Q: What does HSE06 give for OsRuFe₂P₄ (Pm) (remark: doubtful)?
A: The ΔE_mix vs. Pmc21 RuFeP₂ and Pmc21 OsFeP₂ is -3.054 meV atom⁻¹.